Formula; Space group; Theory; Formation energy [eV/atom]
triclinic MgZn2Hg2Se2Te3; P1; DFT-r2SCAN; -0.56